{"compound": "Si(111) with a monolayer of H (one on each outermost Si atom)", "system": "etch step (*Si)GeH2F → *SiF + GeH2(g) (GeH2 leaving), 1.15 nm² surface cell", "method": "r2SCAN+rVV10", "change in the cell's outward dipole (after the step, with any gaseous product gone, from the surface before the step) [e Å]": -0.01}
{"compound": "Ge(100)-(2×1):H with one H per dimer atom", "system": "etch step (*Ge)2(*GeH)GeH + CF3(g) → (*Ge)2(*GeH)Ge• + CHF3(g) (CF3• taking H), 1.28 nm² surface cell", "method": "r2SCAN+rVV10", "change in the cell's outward dipole (after the step, with any gaseous product gone, from the surface before the step) [e Å]": -0.02}
{"compound": "β-Si3N4(0001) with surface group densities of 6.0 nm⁻² for NH2 and 6.0 nm⁻² for NH", "system": "etch step (*N)2(*NH)SiF + HF(g) + H2O(g) → (*N)2SiF2···*NH2 + H2O(g) (HF adding across the Si-N back bond (to *NH), with H2O as the proton's relay; biaxially strained by +4%), 1.62 nm² surface cell", "method": "r2SCAN+rVV10", "change in the cell's outward dipole (after the step, with any gaseous product gone, from the surface before the step) [e Å]": -0.05}
{"compound": "(101)-oriented α-cristobalite SiO2 with 4.9 single surface silanol groups per square nanometer", "system": "etch step (*CH2)2(*O)SiF + HCl(g) → (*CH2)2SiClF + *OH (HCl breaking the Si-O back bond; CH2 in place of two of the site's O neighbours), 1.63 nm² surface cell", "method": "r2SCAN+rVV10", "remark": "the saddle covers only a later part of the step; the saddle covers only part of the step", "change in the cell's outward dipole (at the transition state, from the surface before the step) [e Å]": -0.66}
{"compound": "AlN(10-10), with one NH2 on each top Al and one H on each top N", "system": "etch step *Al + *NH2 + HCl(g) → *Al-Cl + NH3(g) (HCl turning NH2 into NH3), 0.93 nm² cell", "method": "r2SCAN+rVV10", "change in the cell's outward dipole (after the step, with any gaseous product gone, from the surface before the step) [e Å]": -0.23}
{"compound": "otherwise H-terminated 4H-SiC(000-1)", "system": "reaction SiH2Cl* + H* → SiH2* + HCl(g) (elimination from an adsorbed fragment; the group's Cl leaves with the other site's H, and its Si atom bonds to that site) at two neighbouring top atoms (C-SiH2Cl and C-H), 0.98 nm² supercell", "method": "r2SCAN+rVV10", "change in the cell's outward dipole (at the transition state, from the surface before the step) [e Å]": -0.61, "change in the cell's outward dipole (after the step, with any gaseous product gone, from the surface before the step) [e Å]": 0.15}
{"compound": "Si0.5Ge0.5(100)-(2×1):H (one H per dimer atom)", "system": "etch step (*Si)Si(OH)3 + H2O(g) + H2O(g) → *SiH + H2O(g) + Si(OH)4(g) (H2O breaking the last Si-Si back bond, with a second H2O as the proton's relay; once the site has reacted with 2 H2O), on the Si atom starting with three Si–O bonds (1.63, 1.64, 1.65 Å) and one Si–Si bond (2.36 Å), rupture of the 2.36 Å bond, 1.22 nm² per cell", "method": "r2SCAN+rVV10", "remark": "may include the relief of strain in an etched pit; one random arrangement of the alloy", "change in the cell's outward dipole (after the step, with any gaseous product gone, from the surface before the step) [e Å]": 0.06}
{"compound": "clean MgO(100) surface", "system": "etch step NF3(g) → F (on 1 Mg) + NF2 (on 3 Mg and 1 O) (NF3 breaking its N-F bond), 1.41 nm² surface cell", "method": "r2SCAN+rVV10", "change in the cell's outward dipole (with the products adsorbed, from the surface before the step) [e Å]": -0.90}